Computed values

rev-vdW-DF2 gives the band of the bend of OH bonded to Hf and Si (mixed with the Si-O stretch of O bonded to Hf and Si; 2 modes per cell) at the reacting site after the step O-HfCl3* + MeNH2 → O-HfCl2(NHMe)* + HCl (earlier: HfCl4 binds at O-H and loses Cl as HCl) on α-cristobalite SiO2(101) surface with 4.9 single silanol groups per nm² (1.6 nm² supercell) (remark: not checked against measurements; the product may have lower forms) an absolute IR intensity A per cell (E-field perpendicular to the surface) of 370 km/mol.